r2SCAN+rVV10 gives the etch step (*CH2)2(*O)SiF + H(g) → (*CH2)(*O)SiHF + *CH2• (H• breaking the Si-C back bond, from the Si side; CH2 in place of two of the site's O neighbours) on hydroxylated α-cristobalite SiO2(101) surface with a single-silanol density of 4.9 OH/nm² (1.63 nm² cell) (remark: this method missed its lab check on barriers; semilocal DFT tends to lower or remove radicals' barriers) an activation barrier relative to the adsorbed state of 0.62 eV, a transition-state energy vs. reactants at infinite separation of 0.55 eV, a reverse activation energy of 0.50 eV and an overall barrier height, max(Ej − Ei) for state j after state i of 0.62 eV.
RPBE//r2SCAN+rVV10 predicts that the etch step Cl(g) → Cl (on the site's own Si), with the surface's Ge-Si (the named bond) parted (the first reaction of Cl• near the Si-Ge back bond of (*Ge)(*Si)SiCl2; once the site has reacted with 1 Cl2; Ge in place of one of the site's Si neighbours) on Si(100)-(2×1) slab fully Cl-capped at the dimers, one Cl per dimer atom (1.18 nm² cell) (remark: r2SCAN+rVV10 missed its lab check on barriers; another bond may react more easily; includes the strain of a crowded layer; semilocal DFT tends to lower or remove radicals' barriers; the path was followed in a higher electronic state; the saddle may be that of another motion) has an activation barrier relative to the adsorbed state of 0.31 eV and a reverse activation energy of 1.95 eV.